Calculated properties

formula & system & method & carbon-13 contact hyperfine coupling [MHz] & b(¹³C) (where A∥ = a + 2b) [MHz] & atomic spin population (Voronoi partitioning) [electrons] \\
\hline
4H-silicon carbide & S–C complex (S_C–C_i), 4H polytype, charge +1, spin 1/2, on the hexagonal site of C, about C1 symmetry, nucleus: C with 4 Si at 1.86 to 1.89 Å, 2.91 Å from the atom with the most spin & DD-PBE0 on HSE06 geometries & 22.1 & 2.69 & 0.026 \\